Calculated properties

IGZO (InGaZnO4) (P2/m), substitutional osmium impurity at the gallium site, with its cations ordered, net spin 1 μB at charge +2 and 0 μB at charge +1
functional: HISS
remark: the spin is unsure; such values missed their lab check
vertical emission energy if radiative (electron capture at charge +2): 0.65 eV
vertical photoionization energy (electron release from charge +1): 2.70 eV
vertical emission energy if radiative (hole capture at charge +1): 1.34 eV
vertical photoionization energy (hole release from charge +2): 3.40 eV

a-In-Zn-O (cation ratio In:Zn = 1:2), Zn atom (bonded to 4 O; 3.78 Å from the defect) at an O vacancy holding two H (charge 0; as two H on metals; the missing O was bonded to 2 In and 2 Zn; nearest metals Zn at 1.9 Å, In at 2.1 Å, In at 2.2 Å, Zn at 3.0 Å and Zn at 3.3 Å)
functional: LAK on r2SCAN geometries
remark: such values missed their lab check; a learned potential made the glass
quadrupole coupling C_Q of ⁶⁷Zn: 19.7 MHz

single Ti adatom on the Si-terminated (111) surface of C54-TiSi2, top atoms shifted to the lowest form found in the cut's own cell, with a the shortest axis and c the longest
functional: RPBE
remark: the same calculation in r2SCAN missed its lab check on pure metals' adatoms; a lower path may exist; the path runs obliquely to this direction
migration barrier (along [-110]): 1.55 eV
activation energy of diffusion, formation plus migration (along [-110], stoichiometric crystal at 300 °C): 2.27 eV
migration barrier (across [-110]): 1.55 eV
activation energy of diffusion, formation plus migration (across [-110], stoichiometric crystal at 300 °C): 2.27 eV

4H-polytype SiC, (000-1) surface with bilayer steps, remaining dangling bonds terminated by H, reaction SiH2(g) + CH3* → CH2(SiH3)* (insertion in a surface bond) at a surface Si atom at a step's edge, a neighbouring Si bears H, 2.62 nm² cell
functional: HSE06-D3(BJ)//r2SCAN+rVV10
remark: not checked against measurements; a structure isn't fully relaxed
transition-state energy (relative to the separated reactants): 0.41 eV

the reaction CHCOH* → CCOH* + H* on Ru(10-11)
functional: rev-vdW-DF2
remark: this method missed its lab check
activation barrier from the adsorbed reactant: 0.67 eV
energy of the transition state relative to the gas-phase reactant: -3.30 eV

[Pd(H2O)4]2+ in water, square planar, singlet
functional: ωB97M-V/SMD//B3LYP-D4 with no outer waters
lowest Wiberg bond order from Pd to water: 0.33
highest Wiberg bond order from Pd to water: 0.34

Hf/h-BN free-standing monolayer with a pentagon-heptagon grain boundary, tilt angle 21.8°, homoelemental B-B bonds (one Hf atom), at the transition state for passing through
functional: r2SCAN+rVV10
remark: an electronic state is unsure
height above the sheet's mid-plane: -0.02 Å
Bader charge of Hf: 1.86 e
Hirshfeld moment of Hf: 0.13 μB
net spin moment: 0 μB
shortest Hf-N distance: 2.02 Å
shortest Hf-B distance: 2.13 Å

amorphous SiO2 film surface with an areal OH density of 4.1/nm², tetraisopropoxohafnium adsorbed on a full inhibitor layer of bis(dimethylamino)dimethylsilane (bound by SiMe2(NMe2)2 + H* → SiC4H12N* + C2H7N; 2.1 per nm²), less one molecule per cell,, 1.45 nm² cell, gas at 10 Pa
functional: transition-state theory on ωB97M-V//r2SCAN+rVV10
remark: not checked against measurements; crowded by its periodic images; one patch of a glass that a learned potential made; the reference layer relaxed to a lower form; the slab has a lower form; with estimated vibrations
log10 of the equilibrium fractional coverage by the intact molecule, ignoring reactions (250 °C): -4.2

diamond cubic silicon, carbon in an interstitial position paired with a germanium substitutional, charge +1, Cs symmetry, atom: the defect's C, with 3 Si as neighbours
functional: DFT (r2SCAN)
single-atom (Einstein) wavenumber (stiffest axis, with all other atoms held): 788 cm-1
single-atom (Einstein) wavenumber (middle axis, with all other atoms held): 759 cm-1
single-atom (Einstein) wavenumber (softest axis, with all other atoms held): 294 cm-1

gaseous HfCl2, name: hafnium dichloride
functional: r2SCAN-D4//ωB97X-D3(BJ)
remark: not checked against measurements
vertical ionization energy: 8.15 eV
adiabatic ionization energy: 7.34 eV
vertical electron affinity: 1.19 eV
adiabatic electron affinity: 1.24 eV
anion vertical detachment energy: 1.35 eV

bare Mo(110), reaction [C3H5O]* + MoCl5 → Cl* + [C3H5O]MoCl4* at a full inhibitor layer of acetone (bound by acetone → C3H5O* + ½ H2; 4.6 per nm²), 1.54 nm² cell
functional: rev-vdW-DF2//r2SCAN+rVV10
remark: not checked against measurements; the top may be a constrained point on the way into the layer
transition-state energy (relative to the separated reactants): -1.13 eV

4H-SiC (P63mc) with a substitutional B concentration of 3.0×10²¹/cm³ (6.25% of C lattice sites), periodic array of neutral dopants, site beside 4 Si (quasi-cubic), at the undoped r2SCAN lattice, site symmetry 3m, no spin-orbit coupling
functional: LAK on r2SCAN geometries
remark: not checked against measurements; another form is close in energy, and other methods may prefer it; its carriers are neither clearly free nor bound; the valence band edge is ill-defined
calculated mean energy of the majority-spin impurity band in the gap (above the valence band edge): 0.08 eV
calculated bottom of the majority-spin impurity band in the gap (above the valence band edge): -0.32 eV
calculated top of the majority-spin impurity band in the gap (above the valence band edge): 0.61 eV
filling of the majority-spin impurity band in the gap: 78 %
share on B of the majority-spin impurity band in the gap: 25 %
share on B's neighbors of the majority-spin impurity band in the gap: 26 %

cubic zinc selenide, substitutional phosphorus impurity at the zinc site
functional: hybrid DFT (HSE06)
distance from the P atom to its nearest neighbour, Se (charge +3): 2.25 Å
displacement of the P atom from the lattice site (charge +3): 0.02 Å
distance from the P atom to its nearest neighbour, Se (charge +2): 2.32 Å
displacement of the P atom from the lattice site (charge +2): 0.05 Å
distance from the P atom to its nearest neighbour, Se (charge +1): 2.37 Å
displacement of the P atom from the lattice site (charge +1): 0.15 Å

amorphous Si3N4 with 4.3 NH2 and 4.3 NH per nm², C atom (in C4F5; bonded to 2 C and F; C-C 1.33 to 1.43 Å, C-F 1.37 Å) of reacted hexafluorobutadiene (split into C4F5 (on N) and F (on Si)), coverage 0.86 per nm²
functional: r2SCAN ΔSCF on r2SCAN+rVV10 geometries
remark: not checked against measurements; one small patch, and a learned potential made the glass; the surface is metastable, as it has a lower form; other products may be lower; less sure, as electrons probably drifted into a level that the hole pulls down
core-level C 1s binding-energy shift (relative to C bonded to 2 C and F in gaseous C4F6): -2.69 eV
final-state (screening) part of the C 1s shift (relative to C bonded to 2 C and F in gaseous C4F6): -1.24 eV

HF adsorbed on the clean, buckled-dimer Ge(100)-p(2×2) surface, coverage 0.78 per nm², intact
functional: rev-vdW-DF2//r2SCAN+rVV10
remark: the same calculation in r2SCAN+rVV10 missed its lab check
adsorption energy (negative if bound): -0.25 eV

surface reaction SiClI2_ads → SiClI_ads + I_ads on NiSi(111), Ni/Si termination
functional: harmonic transition-state theory on rev-vdW-DF2
remark: this method missed its lab check on barriers; the surface itself rearranges; a bond is so stretched that an adsorbate may be little more than its pieces
log10 of the backward rate constant in s⁻¹ (300 °C, per site at unit coverages): 5.7

Ru/o-Hf0.5Zr0.5O2/Ru stack in short circuit ((111)-oriented Pca2_1 film, (0001)-oriented metal), 6 cation planes thick, ordered alloy, hcp Ru strained to fit the film, abrupt single-domain model, polarization counted from cubic fluorite, with 1/4 O added for each outermost cation at its top interface, polarized away from the top interface, at the interface that the polarization points toward
functional: r2SCAN+rVV10
remark: not checked against measurements
areal density of contacts from the film's O to the electrode's Ru: 6.6 per nm²
shortest length of contacts from the film's O to the electrode's Ru: 2.04 Å
mean length of contacts from the film's O to the electrode's Ru: 2.09 Å
areal density of contacts from the film's Zr to the electrode's Ru: 17.7 per nm²
shortest length of contacts from the film's Zr to the electrode's Ru: 2.95 Å
mean length of contacts from the film's Zr to the electrode's Ru: 3.40 Å

Hg3Tl (Pm-3m), r2SCAN structure
functional: r2SCAN + Boltzmann transport with a constant relaxation time
remark: this method missed its lab check on Hall coefficients for a constant mean free path
ordinary weak-field Hall coefficient at 295 K (negative if electron-like): -4.46 ×10⁻¹⁰ m³/C

amorphous In-Ga-Zn-O (In:Ga:Zn = 1:2:1), Ga atom (bonded to 5 O at 1.86 to 2.09 Å), defect-free, quenched sample 1
functional: HSE06 on r2SCAN geometries
remark: such values missed their lab check; a learned potential made the glass
quadrupole coupling C_Q of ⁷¹Ga: 24.1 MHz

OSG network (SiCOH) of composition Si22C22O33H66 with as many CH3 groups as silicon atoms, one Xe atom, at one cell's bottleneck, centred 1.53 Å from the nearest atom of the undisturbed glass, closest contact Xe to H 2.87 Å
functional: PBE0-D3(BJ) on r2SCAN+rVV10 geometries
remark: not checked against measurements; the glass is a bond-switching model; what the saddle joins is unconfirmed; one of the path's saddles is unconfirmed, so the barrier may be too low; a lower path may be missing; the top is approximate, as no saddle converged
barrier to permeation (highest point of the easiest path through the glass, relative to the free gas): 0.37 eV
barrier to diffusion (highest point of the easiest path through the glass, relative to the lowest site): 0.55 eV

glassy HfF4, reaction Hf* + 4 F* + 4 Sn(acac)2(g) → Hf vacancy + Hf(acac)4(g) + 4 SnF(acac)(g) at a top Hf atom (originally bonded to 6 F), 1.39 nm² cell
functional: ωB97M-V//r2SCAN+rVV10
remark: r2SCAN+rVV10 missed its lab check on which materials etch; one site of one small amorphous model
overall reaction energy per atom removed: 2.02 eV

Ca2In (Pnma), r2SCAN structure, axes b < a < c
functional: hybrid DFT (HSE06)
ballistic conductance per area (across the (111) plane): 0.182 ×10¹⁵ S/m²

a-Ga-Zn-O (cation ratio Ga:Zn = 1:1), Ga atom (bonded to 4 O; to 5 O without the defect; 2.45 Å from the defect) at an O vacancy holding one H (charge +1; as H on metal; the missing O was bonded to 2 Ga and 2 Zn; nearest metals Zn at 1.8 Å, Zn at 2.0 Å, Ga at 2.5 Å, Zn at 3.0 Å and Ga at 3.0 Å)
functional: DFT (r2SCAN)
remark: not checked against measurements; a learned potential made the glass; without the cell's charged background, about 0.2 eV higher per unit of positive charge; with the core hole its sign may differ
initial-state Ga 1s binding-energy shift (relative to its element's mean in the defect-free film): -0.27 eV
initial-state Ga 1s binding-energy shift (relative to the same atom without the defect): 0.07 eV

gas-phase abstraction Ru(cymene)(chd) + OH → Ru(cyclo[C(C(CH3)2)CHCHC(CH3)CHCH])(chd) + H2O, chd: 1,3-cyclohexadiene, cymene: p-cymene
functional: r2SCAN-D4//ωB97X-D3(BJ)
remark: the same calculation in ωB97M-V missed its lab check on transition metals' reaction enthalpies
reaction enthalpy at 298 K: -137.1 kJ/mol